Computed values

| Crystal | Symmetry | Method | Result |
|---|---|---|---|
| La-Ni compound La3Ni4 | Cmcm, orthorhombic | r2SCAN+rVV10, for its lowest face | E_surf 0.98 J/m^2; work function 2.75 eV |
| ilmenite NaSbO3 | - | r2SCAN, for its lowest face | E_surf 0.35 J/m^2; ionisation energy (IE) for this crystal face 5.64 eV |
| Ag-Al compound Ag3Al4 | R-3m, rhombohedral | LDA, for its lowest face | E_surf 0.94 J/m^2; work function 4.47 eV |
| wolframite-type MnMoO4 | P2/c, monoclinic | r2SCAN+U, for its lowest face | E_surf 0.48 J/m^2; ionisation energy (IE) for this crystal face 6.06 eV |
| Ca-Bi compound CaBi2 | Cmcm, orthorhombic | r2SCAN+rVV10, for its lowest face | E_surf 0.54 J/m^2; work function 3.56 eV |
| calcium silicide (Ca5Si7) | P-62m, hexagonal | vdW-DF-cx, for its lowest face | E_surf 0.93 J/m^2; work function 3.72 eV |
| D023 HfAl3 | - | rev-vdW-DF2, for its lowest face | E_surf 1.57 J/m^2; work function 4.46 eV |